Computed values

Calculations on Al2CuIr2MnZr2 [No. 115] (ordering with P-4m2 symmetry, 67% of pairs unlike) with r2SCAN meta-GGA yield a computed band gap Eg of 0.00 eV.

Calculations on Ag4Sc5Si [No. 123] with HSE06 hybrid DFT yield a computed band gap Eg of 0.00 eV.

Calculations on InPtTi [No. 189] with DFT (PBEsol) yield a computed band gap Eg of 0.00 eV.

With r2SCANh, we obtain for InLaS2 [No. 166] (at 1 gigapascals) a computed band gap Eg of 2.18 eV.

With DFT (PBEsol), we obtain for NiCo2Zr2 [No. 71] ((001) biaxial strain, ε∥ = +1.6%, ε⊥ = 0) a computed band gap Eg of 0.00 eV.

With HSE06 hybrid DFT, we obtain for TiMnO4 [P21/c] a computed band gap Eg of 2.09 eV.

With r2SCAN meta-GGA, we obtain for MnPt6Zn [P4/mmm] a computed band gap Eg of 0.00 eV.

With HSE06 hybrid DFT, we obtain for Hg4AgBa2Sb3 [No. 115] (cell parameters taken from Ba2AgAu4Sb3) a computed band gap Eg of 0.00 eV.

Calculations on C6H9FO4 [No. 19] (at 2 gigapascals) with revM06 yield a computed band gap Eg of 8.01 eV.

Calculations on Ni2Ca2O5 [No. 123] (biaxially strained by +2.4% in the (110) plane) with HSEsol (remark: doubtful) yield a computed band gap Eg of 0.79 eV.

Calculations on C4H9Cl2F3O3PTeSb [No. 14] with HISS+SOC yield a computed band gap Eg of 4.24 eV.

Calculations on Al2PtSr [No. 11] (cell parameters taken from SrFeAl2) with HSE06 hybrid DFT yield a computed band gap Eg of 0.00 eV.

Calculations on InPd4Ni [No. 65] (at 1.5 gigapascals) with HSE06 hybrid DFT yield a computed band gap Eg of 0.00 eV.

With SCAN+rVV10, we obtain for CuScSeTe [R3m] (remark: doubtful: the gap is so narrow that the bands may be crossed or inverted) a computed band gap Eg of 0.13 eV.

Calculations on BeHgZnCdS4 [Cm] with DD-RSH-CAM yield a computed band gap Eg of 2.60 eV.

With HSE06 hybrid DFT, we obtain for Au3PSe4 [No. 31] a computed band gap Eg of 0.56 eV.

Calculations on alpha-Bi2SeO5 [No. 39] (strained +3.6% in shear between [001] and [100]) with r2SCAN+D3(BJ) yield a computed band gap Eg of 3.40 eV.

With SCAN+rVV10, we obtain for Rh5Al3 [Cmmm] (on the lattice of Pd5Al3) a computed band gap Eg of 0.00 eV.

With HISS, we obtain for Cu3Ag5 [No. 10] ((001) biaxial strain, ε∥ = +1.6%, ε⊥ = 0) a computed band gap Eg of 0.00 eV.

With WC, we obtain for AlCr2YO6 [No. 146] a computed band gap Eg of 1.36 eV.

Calculations on Co3GeTe2 [No. 194] with rev-vdW-DF2 yield a computed band gap Eg of 0.00 eV.

With HSE12s+SOC, we obtain for Al4Pt2Mo2Ti [No. 21] (at 4 gigapascals) a computed band gap Eg of 0.00 eV.

Calculations on CrW3ZrN5 [No. 160] with r2SCAN meta-GGA yield a computed band gap Eg of 0.00 eV.

With r2SCANh, we obtain for In5BP4Sb2 [No. 6] a computed band gap Eg of 0.67 eV.